{"compound": "Cu1 Ho3 S7 Si1", "space_group": "P63", "system": "temp. 600 K", "method": "r2SCAN", "cubic-to-harmonic force ratio in percent at classical thermal displacements": 23, "four-phonon scattering as a percentage of all scattering of heat-carrying phonons": 14, "Wigner coherence term as a percentage of total κL": 23}